DFT results

[r2SCAN+U+rVV10] LuCuO3(111) in Pnma, orthorhombic (remark: may be polar): surface energy σ = 1.75 J/m²
[r2SCAN+rVV10] Tm2Hg(201) in Pnma, orthorhombic: surface energy σ = 1.51 J/m²
[r2SCAN+rVV10] Ag2In2Te3S(001) in C2, monoclinic: surface energy σ = 0.43 J/m²
[DFT-r2SCAN] Rh8Ir(211) in I4/mmm, tetragonal: surface energy σ = 2.59 J/m²
[DFT-r2SCAN] Ba2Cd6Sn3(10-10) in P-62m, hexagonal: surface energy σ = 0.56 J/m²
[DFT-r2SCAN] CaBe2Te3(110) in Imm2, orthorhombic: surface energy σ = 0.29 J/m²
[DFT-r2SCAN] Nb4NiGe(103) in I422, tetragonal, no spin: surface energy σ = 2.58 J/m²
[DFT-r2SCAN] Mg4AgZn(321) in I422, tetragonal: surface energy σ = 0.87 J/m²
[DFT-r2SCAN] Y3ZrO(100) in Pm-3m, cubic: surface energy σ = 1.12 J/m²
[DFT-r2SCAN] Tm3PbC(100) in Pm-3m, cubic: surface energy σ = 1.06 J/m²
[DFT-r2SCAN] Ti3TaCo8(11-20) in R3m, rhombohedral: surface energy σ = 2.62 J/m²
[DFT-r2SCAN] Sr2Mg16In in Cm, (20-1) surface: surface energy σ = 0.71 J/m²
[DFT-r2SCAN] Th2Au3Al4Si2(131) in Cmmm, orthorhombic: surface energy σ = 1.41 J/m²
[DFT-r2SCAN] BeAl2SiN4(230) in Pc, monoclinic (remark: may be polar): surface energy σ = 2.34 J/m²
[r2SCAN+rVV10] Cu6TaNbTe8(102) in P-4m2, tetragonal (remark: perhaps lowered by a distortion): surface energy σ = 0.69 J/m²
[DFT-r2SCAN] Ti5Os(150) in Cmmm, orthorhombic: surface energy σ = 2.25 J/m²
[DFT-r2SCAN] MgRh6P4 in P-6m2, (11-22) surface: surface energy σ = 1.45 J/m²
[DFT-r2SCAN] joegoldsteinite (MnCr2S4), (310)-oriented surface (remark: may be polar): surface energy σ = 0.93 J/m²
[DFT-r2SCAN] Rb3NaCr2O8(01-11) in P-3m1, trigonal, no spin: surface energy σ = 0.32 J/m²
[DFT-r2SCAN] Co2N(121) in Pnnm, orthorhombic: surface energy σ = 1.36 J/m²
[r2SCAN+rVV10] CaHf(AsO4)2(10-1) in C2/m, monoclinic: surface energy σ = 0.77 J/m²
[DFT-PBEsol] LaCo2Ga9(10-10) in P6/mmm, hexagonal, no spin: surface energy σ = 1.07 J/m²
[DFT-r2SCAN] CuGeSiP3(100) in Cm, monoclinic: surface energy σ = 0.99 J/m²
[DFT-r2SCAN] ScHf(10-10) in P-6m2, hexagonal: surface energy σ = 1.65 J/m²
[r2SCAN+rVV10] As2S5(311) in Fdd2, orthorhombic (remark: may be polar): surface energy σ = 0.12 J/m²
[DFT-r2SCAN] Ca2YIr4Ge4(321) in I-42m, tetragonal: surface energy σ = 1.45 J/m²
[DFT-r2SCAN] Sc3AgS in Pnma, (103) surface: surface energy σ = 1.26 J/m²
[DFT-r2SCAN] Ca2TmTaO6 in Imm2, (001) surface: surface energy σ = 0.97 J/m²
[DFT-r2SCAN] Zr3Mn4Ge4 in Immm, (013) surface: surface energy σ = 1.74 J/m²
[DFT-r2SCAN] RuRh8 in I4/mmm, (301) surface: surface energy σ = 2.34 J/m²
[DFT-r2SCAN] YHf3N4(31-1) in C2/m, monoclinic: surface energy σ = 1.54 J/m²
[DFT-r2SCAN] Cd2BeTe3(100) in Cmc2_1, orthorhombic: surface energy σ = 0.27 J/m²